Simulation summary

β-Si$_{3}$N$_{4}$, defect pair of hydrogen at an interstitial site and hydrogen at an interstitial site, charge -1, spin 1/2, about Cs symmetry, nucleus: N with 3 Si at 1.71 to 1.75 Å, 1.75 Å from the atom with the most spin, mean of 2 alike, the higher in isotropic coupling's size of 2 such | HSE06 hybrid DFT (remark: this charge is never the stable one) | smallest-magnitude principal value of the ¹⁴N hyperfine tensor 39.2 MHz | ¹⁴N principal hyperfine coupling constant (middle by magnitude) 39.4 MHz | ¹⁴N hyperfine A-tensor eigenvalue with the largest absolute value 43.4 MHz | core spin-polarisation contribution to the ¹⁴N Fermi contact term -0.33 MHz
GaN, defect pair of a fluorine substitutional on nitrogen and the gallium vacancy, charge +1, spin 1, about Cs symmetry, nucleus: N with 3 Ga at 1.87 to 1.88 Å, 3.41 Å from the atom with the most spin | HSE06 hybrid DFT (remark: the ground state is unsure) | smallest-magnitude principal value of the ¹⁴N hyperfine tensor 6.26 MHz | ¹⁴N principal hyperfine coupling constant (middle by magnitude) 6.71 MHz | ¹⁴N hyperfine A-tensor eigenvalue with the largest absolute value 16.2 MHz | core spin-polarisation contribution to the ¹⁴N Fermi contact term -3.38 MHz